Within DFT-r2SCAN, a Ga atom (bonded to 4 O; 3.22 Å from the defect) at interstitial H (charge -1; as H on metal; nearest metals Ga at 1.6 Å, Zn at 2.1 Å, Ga at 3.2 Å, Zn at 3.4 Å and In at 3.7 Å) in amorphous InGaZnO4 of low density (4.75 g/cm³) (remark: not checked against measurements; a learned potential made the glass; usually not the lowest form at this charge; without the cell's charged background, about 0.2 eV higher per unit of positive charge; with the core hole its sign may differ) is found to have a Ga 1s XPS binding energy shift (initial-state approximation) referenced to the mean of all Ga sites in the defect-free film of -0.61 eV and an initial-state Ga 1s core-level binding energy shift relative to the same atom in the defect-free structure of -0.04 eV.